## Zn₂MnO₃ in Cc, no. 9
HSE06 results
sizes of the largest moments within atomic spheres (Mn): 4.03 μB

## HfZrC2 in P4/mmm
HSE06 results
calculated band gap: 0.00 eV

## Eu₃UO₆ in R3̄, no. 148
r²SCAN results
formation energy: -3.47 eV/atom

## CaAg₅Al₇ in Imm2, no. 44
r²SCAN results
interband ε2 (0.5 eV): 70
interband ε2 (0.75 eV): 52
interband ε2 (1 eV): 46
interband ε2 (1.25 eV): 37
interband ε2 (1.5 eV): 36
interband ε2 (2 eV): 32

## Y₄TeS₂ in R3̄m, no. 166
HSE06 results
calculated band gap: 0.00 eV

## K₂CdZrO₄ in P2/m, no. 10
r2SCAN shifted to the HSE06 gap results
onset of direct absorption at 1 per μm: 4.64 eV
calculated onset above band gap: 0.68 eV
onset of direct absorption at 10 per μm: 5.34 eV
direct absorption at 589 nm: 0.00 per μm
efficiency of an ideal solar cell 0.5 μm thick by direct absorption: 0.0 %

## Zn₂Mn₉O₁₃ in P1̄, no. 2
r2SCAN+U results
electron mass (along [1−10]): 0.97 m_e
electron mass (at 29° from [110]): 44 m_e

## LaAu₄Al₈Si in I4/mmm, no. 139
r²SCAN results
states at Fermi level with spin-orbit coupling: 0.25 per eV per atom